Computed values

| Crystal | Symmetry | Case | Functional | Remark | Result |
|---|---|---|---|---|---|
| CF₃COOH(ads) on β-Si₃N₄(0001), surface termination 6.0 NH₂/nm² + 6.0 NH/nm² | - | coverage 0.67 per nm², reacted: split into C2O2F3 (unbound) and H (on N), 1 O-H bond opened | r2SCAN+rVV10 | - | nonlocal dispersion term of the adsorption energy -0.29 eV |
| free-standing (1̄01) slab of monoclinic (P21/c) ZrO₂ with 8 cation layers | - | adsorbate density 1 HCl/35 Å² on each face | one-shot HSE06 on r2SCAN+rVV10 orbitals and geometries | not checked against measurements | surface energy (mean of both faces, relative to the crystal and free HCl at 0 K) 0.36 J/m²; energy relative to the bulk monoclinic (P21/c) phase and free HCl at 0 K 100.8 meV per cation; energy change from the bare film (per HCl taken up, negative if favorable) -2.213 eV |
| aqueous cleavage of the Ga-O bond of Ga(OH)2(H2O)-OSn(OH)3 (a cluster model of an oxide of In, Ga, Zn or Sn, such as IGZO or ITO) by H2O2 (keeping its O-O bond) | - | with 3 extra explicit water molecules and 1 M etchant, route where the new group first attaches to the metal | LC-ωPBE-D3(BJ)/SMD//B3LYP-D4 | this method missed its lab check; the metal has fewer neighbors than in many solids, so may react far more easily than its film; the metal may hold too few waters; ωB97M-V's barriers on metals are below measured ones; forms with a further bridge, which can be much lower, were left out | Gibbs energy barrier at 25 °C (largest rise from the reactants or any minimum reached first) 60.2 kJ/mol; log10 of the Eyring rate per bond in s⁻¹ (25 °C, 1 mol/L of etchant) 2.2 |
| NiAl (nickel monoaluminide) | Pm3̄m, No. 221 | under isotropic tensile stress | r2SCAN | - | triaxial modulus 3B (three times the bulk modulus) 533 GPa |
| H₂O* on NiSi(010) (Ni/Si termination, cell with b < a < c) | - | - | rev-vdW-DF2 | this method missed its lab check | adsorption energy (negative if bound) -0.60 eV |
| the gas-phase reaction B(SiH3)3 → B(SiH3)2 + SiH3 | - | - | PBE0-D3(BJ) | - | B-Si distance to the leaving ligand in the reactant 1.999 Å; total Wiberg-Mayer bond order to the leaving ligand 1.01; relaxed force constant of the bond that breaks 201 N/m; Bader charge on the leaving ligand in the reactant 0.57 e; electronic dissociation energy to unrelaxed fragments 362 kJ/mol |
| alpha-Al2O3 | R-3c | Er on Al's site | DD-RSH-CAM | the carriers may be the host's own; a charge may not be stable; the host's gap may be too wide; 4f levels left out | transition level above valence band (+2/+1) 0.72 eV; transition level below conduction band (+2/+1) 9.26 eV |
| amorphous multicomponent oxide with In, Ga and Zn cations in a mole ratio of 3:2:1 | - | O atom (bonded to 3 In; to 4 In without the defect; 2.10 Å from the defect) at an O vacancy (charge +2; the missing O was bonded to 2 In and 1 Zn; nearest metals In at 2.3 Å, In at 2.6 Å, Zn at 2.8 Å, Ga at 2.9 Å and Ga at 3.4 Å) | r2SCAN | such values missed their lab check; a learned potential made the glass | quadrupole coupling C_Q of ¹⁷O 5.11 MHz; field-gradient asymmetry η 0.45 |